| Compound | System | Method | Remark | Result |
|---|---|---|---|---|
| free-standing (111) slab of monoclinic (P21/c) ZrO2 with 8 cation layers | 4 O removed per 49 Å² of each surface, with 2 F added in place of each | r2SCAN on r2SCAN+rVV10 geometries | not checked against measurements | surface energy σ (mean of both faces, relative to the crystal and free HF and H2O at 0 K) -0.97 J/m²; total energy referenced to the monoclinic (P21/c) bulk crystal and isolated HF and H2O at T = 0 K -187.0 meV per cation; oxygen-to-fluorine substitution energy of the bare film per O replaced by 2 F (reactant HF, byproduct H2O, negative if favorable) -1.781 eV; magnitude of the vacuum-level step across the film 0.00 eV |
| a free-standing (-101) film of 8 cation layers cut from monoclinic (P21/c) Hf0.5Zr0.5O2 | Hf and Zr in alternate planes, at -3% biaxial strain, bare | r2SCAN+rVV10 | not checked against measurements | surface energy σ (mean of both faces, relative to the equally strained crystal) 1.70 J/m²; energy above the unstrained bulk P21/c phase 505.3 meV per cation; energy of the corresponding bulk at the same strain with respect to unstrained monoclinic (P21/c) bulk 68.0 meV per cation; magnitude of the vacuum-level step across the film 0.00 eV |
| free-standing (101) slab of polar orthorhombic (Pca21) HfO2 with 6 cation layers | polar axis along c, 1×2 supercell, 1 O²⁻ transferred from the negative to the positive surface per 73 Å² | one-shot HSE06 on r2SCAN+rVV10 orbitals and geometries | not checked against measurements | surface energy σ (mean of both faces) 1.73 J/m²; relative energy ΔE referenced to monoclinic P21/c bulk 726.6 meV per cation; total energy of the corresponding bulk phase relative to the bulk m-phase (P21/c) 71.9 meV per cation; (E − E_bare)/N for N charge pairs placed on the film's surfaces -1.852 eV; IP − IP_bare (each from the bulk valence band edge and averaged over both faces) 0.14 eV |